First-principles data

formula  case  functional  remark  result
amorphous mixed oxide of indium, gallium and zinc in the atomic proportions 2:3:1  Ga atom (bonded to 5 O at 1.86 to 2.03 Å), defect-free quenched configuration #3  LAK on r2SCAN geometries  such values missed their lab check; a learned potential made the glass  nuclear quadrupole coupling constant C_Q of ⁷¹Ga -11.6 MHz
the product complex of the gas-phase ligand exchange SiHCl2CH2CH3 + Zn(C2H5)2 → SiHCl(CH2CH3)2 + Zn(C2H5)Cl  singlet  PW6B95-D3(BJ)//ωB97X-D3(BJ)  not checked against measurements  298 K enthalpy referenced to the isolated reactants -104.0 kJ/mol